Calculated properties

r²SCAN+D3(BJ) predicts that Bi2SeTe2 (space group Cm) has a shortest distance from Bi to another atom of 2.756 Å.
PBE+D3(BJ) gives bismuth selenide (space group C2/c, No. 15) a shortest distance from Bi to another atom of 2.794 Å.